First-principles data

crystal & symmetry & case & functional & result \\
\hline
sulvanite Cu3VS4 & P-43m & - & r2SCAN+rVV10 & E$_{f}$ -0.70 eV/atom \\
Cs3MnI5 & I4/mcm & - & r2SCAN+U+rVV10 & crystallographic density D$_{x}$ 4.34 g/cm³; signed distance to the hull of all other phases (positive above) 0 meV/atom \\
tetragonal Rb$_{3}$Co$_{4}$O$_{8}$ & No. 81 & - & r2SCAN+U & cell volume per atom 17.2 Å^3/atom \\
Na2LiIn2Bi3 & Cmcm & - & r2SCAN+rVV10 & E$_{f}$ -0.32 eV/atom \\
orthorhombic LiEu$_{2}$CuSb$_{2}$ & No. 51 & - & DFT (r2SCAN) & E$_{f}$ -0.95 eV/atom \\
Ba2EuBiO6 & P-1 & - & the free ion's multiplets & μ$_{eff}$ (free f ion, 300 K) 3.1 μB \\
tetragonal BaCrO$_{3}$ & No. 140 & - & DFT (r2SCAN) & cell volume per atom 12.0 Å^3/atom \\
tetragonal MgNi$_{2}$P$_{2}$ & No. 139 & - & DFT (r2SCAN) & theoretical VBM–CBM gap 0.00 eV \\
FeB-type HfSi & - & - & DFT-PBE & incompressibility 150 GPa \\
SrHg2 & Imma & - & DFT (r2SCAN) & net magnetic moment μ 0.00 μB/atom \\
rhombohedral CrMnGaC & No. 160 & - & DFT-PBE & cell volume per atom 11.3 Å^3/atom \\
orthorhombic CsYHgSe$_{3}$ & No. 63 & start: HSE06 & derived from G0W0@HSE06 & G0W0 correction to the HSE06 band gap 0.63 eV \\
tetragonal Rb$_{2}$MnCl$_{5}$ & No. 123 & - & r2SCANh & theoretical direct band gap 1.99 eV; crystallographic density D$_{x}$ 2.74 g/cm³ \\
cubic LaF & No. 225 & - & DFT-PBE & cell volume per atom 18.9 Å^3/atom \\
hexagonal KSnAs & No. 186 & - & optB86b-vdW & crystallographic density D$_{x}$ 4.11 g/cm³ \\
12R-Ba$_{4}$Mn$_{3}$NbO$_{12}$ & - & - & DFT (r2SCAN) & cell volume per atom 13.0 Å^3/atom \\
KCu2H3O2(SO4)2 & C2/m & - & DFT (r2SCAN) & crystallographic density D$_{x}$ 3.44 g/cm³; signed distance to the hull of all other phases (positive above) -14 meV/atom; cohesive energy per atom 4.12 eV/atom \\
tetragonal PTeO$_{4}$F & No. 85 & - & r2SCAN+D4 & cell volume per atom 13.9 Å^3/atom \\
rhombohedral TlTeBrF$_{6}$ & No. 160 & - & hybrid DFT (HSE06) & theoretical direct band gap 3.10 eV \\
TlCdVO4 & Cc & - & DFT (LDA) & E$_{f}$ -1.87 eV/atom \\
KRuO3 & R-3 & - & r2SCAN+rVV10 & net magnetic moment μ 0.60 μB/atom \\
Cs2BeCrBr6 & P21/m & - & r2SCAN+rVV10 & largest atomic magnetic moment 3.52 μB; J$_{s}$ 0.00 T; energy gain of the FM state over the most stable alternative spin configuration -8 meV per magnetic atom \\
monoclinic LuMgV$_{2}$O$_{6}$ & No. 7 & - & r2SCAN+U & crystallographic density D$_{x}$ 6.44 g/cm³; signed distance to the hull of all other phases (positive above) 57 meV/atom \\
monoclinic VWCl$_{5}$ & No. 8 & - & r2SCAN+U & crystallographic density D$_{x}$ 4.00 g/cm³; signed distance to the hull of all other phases (positive above) 85 meV/atom \\